Formula, Space group, System, Functional, Remark, Result
YScGa, -, "(100)-oriented film, slab thickness of about 8 Å, indexed in the ordered cell, Ga atoms nearest the surface replaced with Cd", GGA-PBEsol, -, avg. NN distance r_NN 2.878 Å; vertical distance between the top and bottom atoms 7.344 Å; substituent–host NN distance in the slab 2.883 Å
Ta3In2Se6, R32, "(10-11) surface, 15.1 Å film", GGA-PBEsol, -, avg. NN distance r_NN 2.634 Å; vertical distance between the film's topmost and bottommost nuclei 14.54 Å; separation of the closest pair of atoms 2.451 Å
ScZrPSe, R3m, "(11-20) face, 3.7 Å slab", r²SCAN, -, avg. NN distance r_NN 2.507 Å; vertical distance between the film's topmost and bottommost nuclei 2.548 Å; separation of the closest pair of atoms 2.457 Å
Zn2OS, I-42d, "(110) surface, 7.0 Å film", HSE, -, avg. NN distance r_NN 2.006 Å; vertical distance between the film's topmost and bottommost nuclei 5.839 Å; separation of the closest pair of atoms 1.862 Å
VGa2Al8, P-1, "(0 0 1) face, 13.9 Å slab", GGA-PBEsol, -, avg. NN distance r_NN 2.705 Å; vertical distance between the film's topmost and bottommost nuclei 12.81 Å; separation of the closest pair of atoms 2.682 Å
Ag2HgGeSe4, I-42m, "(100) surface, 5.9 Å film", r²SCAN, -, avg. NN distance r_NN 2.415 Å; vertical distance between the film's topmost and bottommost nuclei 5.798 Å; separation of the closest pair of atoms 2.287 Å
Cs2GeF2Cl4, I4/mmm, "(1 0 0) face, 7.0 Å slab", HSE, -, avg. NN distance r_NN 2.330 Å; vertical distance between the film's topmost and bottommost nuclei 6.277 Å; separation of the closest pair of atoms 1.794 Å
FePt2Ni, -, "(100) film, about 9 Å thick, with Mn for the outermost Fe", GGA-PBEsol, -, avg. NN distance r_NN 2.572 Å; vertical distance between the top and bottom atoms 7.500 Å; substituent–host NN distance in the slab 2.628 Å
ordered Zr0.5Ti0.5N, I4_1/amd, "(0 0 1) face, 8.8 Å slab", r²SCAN, -, avg. NN distance r_NN 2.137 Å; vertical distance between the film's topmost and bottommost nuclei 6.705 Å; separation of the closest pair of atoms 1.976 Å
TiCuGeSi, P4/nmm, "(1 0 1) face, 10.0 Å slab", r²SCAN, -, avg. NN distance r_NN 2.480 Å; vertical distance between the film's topmost and bottommost nuclei 9.948 Å; separation of the closest pair of atoms 2.358 Å
Ba2PbF6, Immm, "(1 0 0) face, 4.3 Å slab", HSE, -, avg. NN distance r_NN 2.443 Å; vertical distance between the film's topmost and bottommost nuclei 2.028 Å; separation of the closest pair of atoms 2.337 Å
MnP-type ZrTe, -, "(1 1 0) face, 6.7 Å slab", r²SCAN, -, avg. NN distance r_NN 2.823 Å; separation of the closest pair of atoms 2.773 Å
MnCo2, Cmcm, "(0 0 1) face, 5.8 Å slab", GGA-PBEsol, doubtful, avg. NN distance r_NN 2.376 Å; vertical distance between the film's topmost and bottommost nuclei 3.861 Å; separation of the closest pair of atoms 2.367 Å
CoAg2Al2, I4mm, "(1 1 0) face, 14.6 Å slab", r²SCAN, -, avg. NN distance r_NN 2.596 Å; vertical distance between the film's topmost and bottommost nuclei 12.91 Å; separation of the closest pair of atoms 2.401 Å
Sc4RhGa3, P4/mmm, "(1 1 0) face, 11.6 Å slab", r²SCAN, -, avg. NN distance r_NN 2.822 Å; vertical distance between the film's topmost and bottommost nuclei 9.614 Å; separation of the closest pair of atoms 2.591 Å
Cd3ZnSe3Te, Cm, "(010) surface, 10.7 Å film", HSE, -, avg. NN distance r_NN 2.562 Å; vertical distance between the film's topmost and bottommost nuclei 9.375 Å; separation of the closest pair of atoms 2.398 Å
Nb3Cu2, I4/mmm, "(1 1 0) face, 4.6 Å slab", r²SCAN, -, avg. NN distance r_NN 2.582 Å; vertical distance between the film's topmost and bottommost nuclei 2.223 Å; separation of the closest pair of atoms 2.513 Å
Pd6Cu2Ge, C2/m, "(1 0 0) face, 8.0 Å slab", r²SCAN, -, avg. NN distance r_NN 2.511 Å; vertical distance between the film's topmost and bottommost nuclei 6.711 Å; separation of the closest pair of atoms 2.446 Å
AlTiSiN, P6_3mc, "(11-20) face, 4.2 Å slab", r²SCAN, "doubtful: the cells may differ in a second way, such as a distortion that only some of them made, so their differences needn't come from the stated change", avg. NN distance r_NN 2.057 Å; separation of the closest pair of atoms 1.766 Å
SrMgZn2Ge2, -, "(11-20) film, about 9 Å thick (on the ordered crystal's own axes), with Cd for the outermost Zn", GGA-PBEsol, -, avg. NN distance r_NN 2.673 Å; vertical distance between the top and bottom atoms 6.823 Å; substituent–host NN distance in the slab 2.631 Å
Nb4SbSe8, F-43m, "(001) surface, 10.6 Å film", r²SCAN, -, avg. NN distance r_NN 2.576 Å; vertical distance between the film's topmost and bottommost nuclei 8.593 Å; separation of the closest pair of atoms 2.453 Å
CsCo2P2, I4/mmm, "(1 0 0) face, 7.3 Å slab", r²SCAN, -, avg. NN distance r_NN 2.439 Å; vertical distance between the film's topmost and bottommost nuclei 5.889 Å; separation of the closest pair of atoms 2.115 Å
NbAuAl, P-6m2, "(11-20) face, 13.1 Å slab", r²SCAN, -, avg. NN distance r_NN 2.640 Å; vertical distance between the film's topmost and bottommost nuclei 11.18 Å; separation of the closest pair of atoms 2.481 Å
CaBiO2I, I4mm, "(1 0 0) face, 8.0 Å slab", HSE, -, avg. NN distance r_NN 2.378 Å; vertical distance between the film's topmost and bottommost nuclei 9.322 Å; separation of the closest pair of atoms 2.049 Å
Ni2AgSi, -, "(110)-oriented film, slab thickness of about 8 Å, indexed in the ordered cell, Ag atoms nearest the surface replaced with Cu", GGA-PBEsol, -, avg. NN distance r_NN 2.351 Å; vertical distance between the top and bottom atoms 5.928 Å; substituent–host NN distance in the slab 2.553 Å
FeIr4Zn, -, "(110)-oriented film, thickness ≈ 8 Å, Co substituted for the outermost Fe", GGA-PBEsol, -, avg. NN distance r_NN 2.540 Å; vertical distance between the top and bottom atoms 6.129 Å; substituent–host NN distance in the slab 2.470 Å
BeCd4Te5, Imm2, "(100) surface, 6.7 Å film", HSE, -, avg. NN distance r_NN 2.643 Å; vertical distance between the film's topmost and bottommost nuclei 5.027 Å; separation of the closest pair of atoms 2.372 Å
NaIO3, Pnma, "(1 0 0) face, 12.8 Å slab", HSE, -, avg. NN distance r_NN 1.917 Å; vertical distance between the film's topmost and bottommost nuclei 11.71 Å; separation of the closest pair of atoms 1.792 Å
PdNb2Te6, C2/m, "nanosheet, thickness of 2 layers", r2SCAN+D3(BJ), -, avg. NN distance r_NN 2.717 Å; vertical distance between the top and bottom atoms 11.00 Å; mean interlayer distance 6.776 Å
UPtSn, P-62m, "(10-10) face, 6.3 Å slab", GGA-PBEsol, -, avg. NN distance r_NN 2.778 Å; vertical distance between the film's topmost and bottommost nuclei 4.644 Å; separation of the closest pair of atoms 2.731 Å
Sr2HfSnO6, I4/m, "(1 0 0) face, 11.4 Å slab", r²SCAN, -, avg. NN distance r_NN 2.118 Å; vertical distance between the film's topmost and bottommost nuclei 10.71 Å; separation of the closest pair of atoms 1.920 Å
ScPd7As2, I4/mmm, "(1 0 0) face, 8.0 Å slab", r²SCAN, -, avg. NN distance r_NN 2.530 Å; vertical distance between the film's topmost and bottommost nuclei 6.180 Å; separation of the closest pair of atoms 2.433 Å